1. N5 Th1 Y4 [I4/m]: r2SCAN+rVV10 B_0 175 GPa
2. YBrF2 [P21/m]: r²SCAN crystallographic density D_x 5.03 g/cm^3, energy relative to competing phases 33 meV atom⁻¹, atomisation energy per atom 5.48 eV per atom
3. As1 Ge3 Te6 [P21/m]: r2SCAN+rVV10 B_0 29 GPa
4. Be1 Se4 Zn3 [P-43m], Fe_Zn center: r2SCAN, against HSE06's band edges donor CTL below the CB minimum 2.25 eV, acceptor ionization energy 2.48 eV, deepest defect level measured from the nearest band edge 0.74 eV
5. Sr2InRuO6 [P21/c], (012) surface: r²SCAN E_surf 1.47 J/m^2
6. La3 Ni3 Si1 [C2/m]: r²SCAN formation energy -0.45 eV per atom
7. O6 Ta1 Ti2 [C2/m]: r2SCAN+U crystallographic density D_x 6.42 g/cm^3, energy relative to competing phases 48 meV atom⁻¹
8. gadolinium oxyhydride [Pnma]: r²SCAN largest atomic magnetic moment 6.85 μ_B, magnetic polarization J 0.00 T, min(E_non-FM) − E_FM -7 meV per magnetic atom
9. F2 Ge1 I2 [C2/c]: the study of doping limits (r2SCAN+rVV10, against HSE06's band edges) Fermi-level limit for hole doping, measured upward from the top of the valence band 0.22 eV
10. (301) Nb8 Ta1 surface [I4/mmm], slab: large: RPBE RPBE-calculated oxygen adsorption energy ΔE_O* -2.14 eV
11. Bi2 Mo1 O6 [Aea2], F_i center: r2SCAN, against HSE06's band edges donor CTL below the CB minimum 1.99 eV, deepest defect level measured from the nearest band edge 1.21 eV, acceptor ionization energy 1.21 eV
12. Sr2GeO4 [Pna21], interstitial Na: the study of a defect (r2SCAN, against HSE06's band edges) defect formation energy E_f (E_F at midgap, most favorable chemical potentials) 0.52 eV, interstitial formation energy at mid-gap (elemental reference) -0.04 eV
13. CaAl(HAsO4)(AsO4)·2H2O [P21]: r2SCAN+rVV10 formation energy -1.78 eV per atom
14. yttrium oxycyanamide [P-3m1]: the study of doping limits (r2SCAN, against HSE06's band edges) Fermi-level limit for hole doping, measured upward from the top of the valence band 2.11 eV
15. (210) ordered Pd2Ge0.5Si0.5 surface [Pnma]: r²SCAN work function 4.84 eV
16. Cd2 O14 P4 Si1 [C2/c], Se_Cd center: the study of a defect in HSE06 (with r2SCAN's lattice and size correction) E_C − E_D (HSE06) 3.76 eV, defect acceptor charge transition level (CTL) relative to E_V from the HSE06 hybrid functional 4.08 eV, deepest defect level from the nearest band edge (HSE06) 2.48 eV
17. HfOsSb [F-43m], (110) surface: r²SCAN E_surf 1.59 J/m^2
18. (103) B2 Co2 Zr1 surface [I4/mmm], no spin: r²SCAN work function 4.27 eV
19. beta-PbO [Pbcm], Na on Pb's site: r2SCAN+rVV10, against HSE06's band edges acceptor ionization energy 0.55 eV, deepest defect level measured from the nearest band edge 0.55 eV
20. Be2 O5 Sr3 [P21/c]: r2SCAN+rVV10 energy of the next band above the CBM at the same k-point, relative to the CBM 0.56 eV, smallest energy separation to the next band among states near the valence band maximum 0.03 eV, smallest principal effective mass of holes 1.40 m_0, effective hole mass m_h* along the direction of largest mass 6.35 m_0, energy separation between the VBM and the opposite-spin valence band edge 0.00 eV, energy separation between the highest and second-highest valence bands at the VBM k-point 0.13 eV
21. (100) Ir2 Mg1 Ta1 surface [I4/mmm]: r²SCAN E_surf 2.48 J/m^2
22. RuW7S16 [Amm2]: HSE06+D3 formation energy -0.80 eV per atom
23. Co1 Li1 Sn4 [I4/mcm]: r2SCAN+rVV10 crystallographic density D_x 7.56 g/cm^3, energy relative to competing phases 29 meV atom⁻¹, atomisation energy per atom 3.50 eV per atom, total DOS at the Fermi energy 0.24 per eV per atom
24. Ga2 Mn1 Ni9 [P4/mmm]: r²SCAN volume 11.1 Å³/atom
25. La1 Ni1 O4 Sr1 [I4mm]: r²SCAN theoretical E_gap 0.00 eV
26. Bi1 In12 O28 Sb3 [C2/m]: HSE06 formation energy -1.44 eV per atom
27. Ge1 Pd1 Te1 [Pca21]: r²SCAN formation energy -0.31 eV per atom
28. (111) O6 Sc3 Ti1 surface [Ia-3]: r²SCAN (remark: on (111), next to Sc and Ti) TS energy for H2 bond scission calculated with the r2SCAN meta-GGA -0.02 eV, r2SCAN energy of H2 fragments coadsorbed on neighboring sites -0.92 eV
29. Ir1 O6 Sc3 [R-3], Li_i center: the study of a defect (r2SCAN, against HSE06's band edges) defect formation energy E_f (E_F at midgap, most favorable chemical potentials) 2.67 eV, interstitial formation energy at mid-gap (elemental reference) 0.03 eV
30. (110) ordered RuSn0.0625Si0.9375 surface [Fm-3m]: r²SCAN E_surf 1.55 J/m^2
31. Cd3 P4 Rb2 Sn1 [P-3m1]: HSE06+D3 volume 25.6 Å³/atom
32. Pa2 S6 V1 [C2/m]: r2SCAN+rVV10 crystallographic density D_x 6.44 g/cm^3, energy relative to competing phases 27 meV atom⁻¹, atomisation energy per atom 5.82 eV per atom